compound	case	method	remark	result
a-Ti60Si15O25	amorphized by a melt-quench cycle	PBEsol	a learned potential made the glass	typical distance from Si to the nearest Si 3.21 Å; typical distance from Si to the nearest O 3.10 Å; typical distance from Si to the nearest Ti 2.50 Å; typical distance from O to the nearest O 2.60 Å; typical distance from O to the nearest Ti 1.98 Å; typical distance from Ti to the nearest Ti 2.72 Å
a-Mo60Si15O25	amorphized by a melt-quench cycle	PBEsol	a learned potential made the glass	typical distance from Si to the nearest Si 2.97 Å; typical distance from Si to the nearest O 2.95 Å; typical distance from Si to the nearest Mo 2.48 Å; typical distance from O to the nearest O 2.54 Å; typical distance from O to the nearest Mo 2.04 Å; typical distance from Mo to the nearest Mo 2.56 Å